Computed values

Task: estimate the PBEsol on r2SCAN+rVV10 geometries result for Ruddlesden-Popper Sr2TiO4 with 1 Sr replaced by K and 1 Ti replaced by Ta per 4 formula units (lowest arrangement found, stress-free, space group Pmm2, the ideal Ruddlesden-Popper cell's axes a ≤ b) (remark: not checked against measurements).
Answer: mean Born dynamical charge of titanium in the a direction 6.85 e, mean Born charge of titanium in the b direction 6.85 e, mean Born effective charge Z*cc of Ti 5.09 e, mean Born dynamical charge of tantalum in the a direction 7.93 e, mean Born charge of tantalum in the b direction 7.93 e and mean Born effective charge Z*cc of Ta 5.85 e

Q: What does B2GP-PLYP-D3(BJ)//ωB97X-D3(BJ) give for the gas-phase dissociation InMe2(dmae) → InMe2 + dmae (dmae: 2-dimethylaminoethoxo) (remark: not checked against measurements)?
A: The 0 K bond dissociation energy is 4.22 eV.

Task: estimate the PBE0-D3(BJ) result for the gas-phase reaction Pt(MeCp)Me3 → Pt(MeCp)Me2 + Me.
Answer: Pt-C bond length to the leaving ligand in the reactant 2.053 Å, overall Wiberg-Mayer bond order between the leaving ligand and the rest of the complex 0.71, relaxed force constant of the breaking bond 252 N/m, q_Bader(LG), reactant (LG = leaving group) -0.12 e and electronic bond dissociation energy without fragment relaxation 292 kJ/mol

Q: What does r²SCAN give for the O atom (of those within 4 Å) whose 1s level changes most at an O vacancy (charge 0) in am-InGaZnO4 (remark: such values missed their lab check; a learned potential made the glass; some sites may ionize in a larger cell; some sites include a lasting rearrangement of the glass)?
A: The size of the quadrupole coupling C_Q of ¹⁷O (mean over the 5 sites where it's bonded to 1 In, 1 Ga and 2 Zn) is 2.47 MHz and the mean absolute nuclear quadrupole coupling constant C_Q of oxygen-17 across the 4 sites bonded to 1 indium and 3 zinc neighbours is 2.59 MHz.

Task: estimate the r2SCAN ΔSCF on HSE06 geometries result for a Si atom (bonded to 4 O at 1.63 to 1.64 Å; 5.1 Å into the amorphous SiO2 from the interface at the Si face (0001) of 4H-SiC) in a stack of SiO2 on 4H-SiC(0001) and (000-1) (model 4) (remark: atoms' shifts narrowly missed their lab check; one small model of the interface; the frozen core made Si's shifts 12% too large in test molecules; includes this model's interface dipole).
Answer: Si 2p CLS vs. mean BE inside 4H-SiC 3.12 eV

Task: estimate the r2SCAN-D4//PBE0-D3(BJ) result for the gas-phase reaction Sn(iPr)(NMe2)3 + HF → SnF(NMe2)3 + C3H8 (remark: not checked against measurements; the barrier from the reactants' complex may be much higher).
Answer: single-step enthalpy of the transition state relative to separated reactants at 298 K 62.9 kJ/mol

Task: estimate the ωB97M-V/SMD//B3LYP-D4 result for the aqueous reaction NH3 + Si(OH)4 → Si(OH)3(NH2) + H2O (undissociated molecules at 1 mol/L in pure water, no explicit solvent) (remark: checked against only a few measurements).
Answer: change in Gibbs energy on reaction at 25 °C 44.4 kJ/mol and electronic reaction energy 36.4 kJ/mol

Task: estimate the r2SCAN + Boltzmann transport with a constant mean free path result for AgLuSi [P-62m] (r2SCAN structure) (remark: not checked against measurements).
Answer: [ρ(B) − ρ(0)]/ρ(0) (orbital, B ⊥ J, mean of three axes, Bλ = 100 T nm) 2.4 %, [ρ(B) − ρ(0)]/ρ(0) (orbital, B ⊥ J, mean of three axes, Bλ = 1000 T nm) 90 %, relative resistivity change from orbital motion in a longitudinal magnetic field, averaged over three axes at Bℓ = 100 T nm 0.62 % and relative resistivity change from orbital motion in a longitudinal magnetic field, averaged over three axes at Bℓ = 1000 T nm 13 %

Task: estimate the transition-state theory on optB88-vdW//r2SCAN+rVV10 result for the reaction O-H* + MoO2Cl2 → O-MoO2Cl* + HCl at a full inhibitor layer of aniline (bound by aniline + OH* → C6H6N* + H2O; 4.2 per nm²), less one molecule per cell, on amorphous HfO2 with 6.7 OH per nm² (1.19 nm² cell, gas at 10 Pa) (remark: not checked against measurements; a higher saddle may lie on the way; one patch of a glass that a learned potential made; with estimated vibrations).
Answer: Arrhenius activation energy referenced to the adsorbed state at 400 °C 1.05 eV, lg(k/s⁻¹) for the reaction starting from the adsorbed state, 400 °C 5.3 and base-10 logarithm of the reactive sticking coefficient, 400 °C -4.5

Q: What does r2SCAN + transition-state theory with r2SCAN vibrations give for the Au adatom on Al-terminated fluorite AuAl2(111) (ideal cut, lowest-energy termination) (remark: this method missed its lab check on pure metals' adatoms; this ideal face wouldn't be stable in equilibrium)?
A: The decimal logarithm of the defect diffusivity in cm²/s at 300 °C is -9.5, the decimal logarithm of the thickness-weighted surface mass diffusivity δD in cm³/s at 100 °C in the stoichiometric crystal is -25.4, the decimal logarithm of the thickness-weighted surface mass diffusivity δD in cm³/s at 300 °C in the stoichiometric crystal is -20.2 and the decimal logarithm of the thickness-weighted surface mass diffusivity δD in cm³/s at 400 °C in the stoichiometric crystal is -18.8.

Q: What does HSE06 on r2SCAN geometries give for an excess Ru atom in non-crystalline Si3N4 (mean over cells' lowest sites) (remark: not checked against measurements; a learned potential made the glass; the guest binds to a flaw of the glass in some cells)?
A: The (3+/2+) level relative to the valence band maximum is 0.22 eV, the (2+/+) level relative to the valence band maximum is 1.35 eV, the (+/0) level relative to the valence band maximum is 1.79 eV and the (0/-) level relative to the valence band maximum is 2.50 eV.

Task: estimate the r2SCAN+rVV10 result for the band of the skeletal bend at N bonded to two C, Hf and Si (mixed with the skeletal bend at Si bonded to N and three Si; Hf-N stretch of N bonded to two C, Hf and Si; one mode per cell) at the reacting site after the step Hf(NEtMe)4 → Hf(NEtMe)3* + NEtMe* on p(2×2) asymmetric-dimer phase of bare Si(100) (1.2 nm² cell) (remark: the product may have lower forms).
Answer: assigned motion's contribution to the vibrational band 28 %

Task: estimate the PBE0-D3(BJ)//ωB97X-D3(BJ) result for the gas-phase dissociative electron attachment e⁻ + VO2 → VO + O⁻ (remark: not checked against measurements).
Answer: thermochemical onset at 0 K 3.80 eV

Task: estimate the transition-state theory on optB88-vdW//r2SCAN+rVV10 result for the reaction Ta(NtBu)(NMe2)3 → Ta(NtBu)(NMe2)2* + NMe2* (Ta(NtBu)(NMe2)3 = (tert-butylimido)tris(dimethylamido)tantalum) on bare W(110) (1.13 nm² cell, gas at 10 Pa) (remark: r2SCAN+rVV10 missed its lab check on sticking probabilities).
Answer: lg(k/s⁻¹) for the reaction starting from the adsorbed state, 250 °C 10.6

Q: What does r2SCAN-D4/SMD//B3LYP-D4 with no outer waters give for the aqueous conversion of [Ni(C4H4O5)(H2O)5] (octahedral, triplet, ligand bound by 1 carboxyl O, protonated at alcohol O) to [Ni(C4H4O5)(H2O)4] (octahedral, triplet, ligand bound by 1 alcohol OH and 1 carboxyl O, protonated at coordinated alcohol O) (balanced by liquid water; ligand, in any protonation state: L-malate) (remark: not checked against measurements)?
A: The standard free energy change ΔG° at 25 °C is 10.7 kJ/mol.

Task: estimate the RPBE ΔSCF on r2SCAN+rVV10 geometries result for an O atom (bonded to C, and to Cu of the surface) of intact adsorbed acetic acid on pristine copper (111) substrate (coverage 1.14 per nm²).
Answer: BE(O 1s) relative to the Fermi edge with single-line experimental calibration 532.08 eV